Crystal & Space group & Case & Method & Remark & Result \\
\hline
o-ZrRuP & - & As incorporated on the P sublattice, 1/8 substitution & GGA-PBEsol & - & N(E) within ~0.4 eV of E$_{F}$ 0.553 states/eV per atom \\
W2GeSi3 & Cm & Ga substituting for Ge, 25% Ga & r²SCAN & - & N(E) within ~0.4 eV of E$_{F}$ 0.191 states/eV per atom \\
Ge4Si3C & Pm & Sb substituting for Ge (site 2 of 4), 12.5% Sb & GGA-PBE & - & N(E) within ~0.4 eV of E$_{F}$ 0.190 states/eV per atom \\
WAl$_{12}$ & Im$\bar{3}$ & - & optB86b-vdW & - & N(E) within ~0.4 eV of E$_{F}$ 0.330 states/eV per atom \\
Ta2NbC3 & P-3m1 & Mn substituting for Ta, 1 in 8 & GGA-PBEsol & - & N(E) within ~0.4 eV of E$_{F}$ 0.384 states/eV per atom; electron spin polarization in an energy window around E$_{F}$ 2.50 %; net μ$_{spin}$ per cell 2.101 μ_B; maximum spin magnetic moment on a single atom 2.048 μ_B \\
YAu$_{4}$Ag & F$\bar{4}$3m & Cd incorporated on the Au sublattice, 1/16 substitution & SCAN & - & N(E) within ~0.4 eV of E$_{F}$ 0.448 states/eV per atom \\
NiCo$_{2}$Si$_{6}$ & P$\bar{3}$m1 & neutral Si on the Co site, 36-site supercell & GGA-PBEsol & - & N(E) within ~0.4 eV of E$_{F}$ 0.225 states/eV per atom \\
CaFeOS & P6$_{3}$mc & neutral Fe vacancy defect, 32-site supercell & r²SCAN+rVV10 & not the ground state & N(E) within ~0.4 eV of E$_{F}$ 0.252 states/eV per atom; electron spin polarization in an energy window around E$_{F}$ -97.13 %; net μ$_{spin}$ per cell 30 μ_B; maximum spin magnetic moment on a single atom 3.269 μ_B \\
TaWMo$_{2}$Si$_{8}$ & Pmmm & In incorporated on the Si sublattice (next to 4 Mo, 5 Si and 1 Ta), with 12.5% indium & r²SCAN & - & N(E) within ~0.4 eV of E$_{F}$ 0.286 states/eV per atom \\
TiSnS$_{2}$Te$_{2}$ & - & 2D form & r²SCAN+D3(BJ)-ATM & - & N(E) within ~0.4 eV of E$_{F}$ 0.330 states/eV per atom \\
ordered Hf$_{0.25}$Zr$_{0.75}$N & Cmmm & Bi incorporated on the Hf sublattice, 1/4 substitution & vdW-DF-cx & - & N(E) within ~0.4 eV of E$_{F}$ 0.319 states/eV per atom \\
Ag3Cu3Sn2 & Pm & - & GGA-PBEsol & - & N(E) within ~0.4 eV of E$_{F}$ 0.245 states/eV per atom \\
In3Ga2AsSb4 & R3m & Pb substituting for In (site 1 of 3), 11.1% Pb & LDA & - & N(E) within ~0.4 eV of E$_{F}$ 0.130 states/eV per atom \\
BeGeCTe & I2$_{1}$2$_{1}$2$_{1}$ & ε$_{biaxial}$ = +3%, strain plane (010) in the ordered-cell basis & LDA & doubtful: the average over energy may be far from the value at the Fermi level itself, and can even change the other way & N(E) within ~0.4 eV of E$_{F}$ 0.190 states/eV per atom \\
ZrTaC2 & P4/mmm & - & GGA-PBEsol & doubtful & N(E) within ~0.4 eV of E$_{F}$ 0.286 states/eV per atom; mixing enthalpy with respect to Fm$\bar{3}$m TaC and Fm$\bar{3}$m ZrC -6.027 meV atom⁻¹ \\
TiPt2S2Se4 & P3m1 & - & PBE+D3(BJ) & - & N(E) within ~0.4 eV of E$_{F}$ 0.297 states/eV per atom \\
ordered Ta$_{0.25}$Nb$_{0.75}$C & Pmm2 & vanadium incorporated on the Ta sublattice, 1/4 substitution & r²SCAN & - & N(E) within ~0.4 eV of E$_{F}$ 0.237 states/eV per atom \\
CdI2-type CoO$_{2}$ & - & - & rev-vdW-DF2 & - & N(E) within ~0.4 eV of E$_{F}$ 0.899 states/eV per atom; electron spin polarization in an energy window around E$_{F}$ -34.60 %; maximum spin magnetic moment on a single atom 0.497 μ_B \\
GeSb$_{2}$Te$_{4}$ & R$\bar{3}$m & neutral Ge vacancy defect, 28-site supercell & GGA-PBEsol & - & N(E) within ~0.4 eV of E$_{F}$ 0.450 states/eV per atom \\
BaPtSi$_{3}$ & I4mm & Ca incorporated on the Ba sublattice, 1/5 substitution & revPBE & - & N(E) within ~0.4 eV of E$_{F}$ 0.319 states/eV per atom \\
VTaC2 & P4/mmm & neutral C vacancy (next to 4 Ta and 2 V), 32-atom cell & GGA-PBEsol & - & N(E) within ~0.4 eV of E$_{F}$ 0.528 states/eV per atom \\
NiAl & P4/mmm & at a (001) biaxial strain of -1% & GGA-PBE & - & N(E) within ~0.4 eV of E$_{F}$ 0.439 states/eV per atom \\
Ta$_{3}$NbC$_{3}$ & R3m & N incorporated on the C sublattice (site 2 of 3), 1/12 substitution & vdW-DF-C09 & - & N(E) within ~0.4 eV of E$_{F}$ 0.315 states/eV per atom \\
Be2Cu & Fd-3m & Pd substituting for Cu, 6.25% Pd & BLYP & - & N(E) within ~0.4 eV of E$_{F}$ 0.165 states/eV per atom \\
ordered Hf$_{0.5}$Zr$_{0.5}$Si & Pmc2$_{1}$ & W incorporated on the Hf sublattice, with 25% tungsten & GGA-PBEsol & - & N(E) within ~0.4 eV of E$_{F}$ 0.381 states/eV per atom \\
InAlNSb & R3m & Se incorporated on the N sublattice, with 25% selenium & GGA-PBEsol & - & N(E) within ~0.4 eV of E$_{F}$ 0.206 states/eV per atom \\
BaMg$_{2}$PbSb & Pmm2 & - & vdW-DF-C09 & - & N(E) within ~0.4 eV of E$_{F}$ 0.204 states/eV per atom \\
CoIrGa$_{6}$ & Pmn2$_{1}$ & - & GGA-PBE & - & N(E) within ~0.4 eV of E$_{F}$ 0.323 states/eV per atom \\
NbSi$_{5}$C$_{6}$ & P3m1 & neutral C vacancy defect (site 2 of 6), 48-site supercell & GFN1-xTB (tight binding) & - & N(E) within ~0.4 eV of E$_{F}$ 0.337 states/eV per atom \\
TaWS$_{2}$Se$_{2}$ & P3m1 & neutral Ta vacancy defect, 24-site supercell & r²SCAN & - & N(E) within ~0.4 eV of E$_{F}$ 0.246 states/eV per atom \\
B1 InN & - & neutral In vacancy defect, 32-site supercell & GGA-PBEsol & doubtful & N(E) within ~0.4 eV of E$_{F}$ 0.375 states/eV per atom \\
ordered AlP$_{0.75}$Sb$_{0.25}$ & R3m & Zn incorporated on the Al sublattice (site 4 of 4), 1/16 substitution & GGA-PBEsol & - & N(E) within ~0.4 eV of E$_{F}$ 0.071 states/eV per atom \\